Simulation summary

Task: estimate the MACE-MPA-0 (machine-learned potential) result for RbK3Hg2O4 (space group Amm2).
Answer: transverse speed of sound in a polycrystal 1.786 km/s and elastic Debye temperature 206.8 K

Q: What does SCAN give for an ultrathin sheet of MoS₂ (molybdenum disulfide)?
A: The theoretical widest gap near the Fermi level is 1.662 eV and the theoretical gap between filled and empty levels is 1.662 eV.

In the lab, SiO2 (amorphous) shows an ionisation energy of 9.4 eV.
Task: estimate the DFT-LDA result for the (001) face of low cristobalite (silica) (8.8 Å slab).
Answer: ionization potential 8.37 eV

Q: What does DFT (PBE) give for B substituting for Si in SiC (space group I-4m2) (under +1% of biaxial strain in the (001) plane, 3.7% B)?
A: The lattice constant a is 3.133 Å, the lattice constant c is 4.320 Å, the mean distance from the doped site to its 4 nearest neighbours is 1.778 Å and the change in volume per atom is -0.836 %.

Q: What does DFT (PBEsol) give for InGaAlN₃ (space group Cm, #8)?
A: The formation energy is -0.64 eV/atom.

Q: What does revPBE+D3(BJ) give for an ultrathin sheet of PbSnO₂ (space group P4/nmm, #129) (2 layers thick)?
A: The electron affinity is 3.51 eV.

Q: What does DFT-LDA give for a neutral Hf vacancy in HfNBr (space group Pmmn) (24-atom cell, from the pure elements) (remark: doubtful: it includes the strain energy of another functional's geometry)?
A: The formation energy is 13.15 eV.

Task: estimate the DFT (r2SCAN) result for the point defect As_Te in LaCuOTe (lanthanum copper oxytelluride) (space group P4/nmm, #129) (1 of 8 replaced).
Answer: lattice constant a 4.161 Å, lattice constant c 9.319 Å, mean distance from the doped site to its 4 nearest neighbours 2.421 Å and change in volume per atom -1.331 %